Within HSE06 on r2SCAN+rVV10 geometries, layered hexagonal AlN alloyed with Er (4.17% of the cation sublattice), flat layers imposed (cell and ions relaxed to zero stress, single Al₄₆Er₂N₄₈ SQS cell) (remark: not checked against measurements) is found to have an energy relative to the wurtzite-type (B4) structure of 218.1 meV per formula unit.
Within rev-vdW-DF2, the conversion of the adsorbed aluminum complex Al(acac)I2 to AlI₂* and acac* on CoAl(110) terminated by a plane of aluminum and cobalt atoms (acac: acetylacetonate) (remark: this method missed its lab check; the program warned about an electronic state; the barrier may be far too high, as the path may not begin at the reactant's lowest pose) is found to have an ETS relative to the gas-phase reactant of -1.81 eV.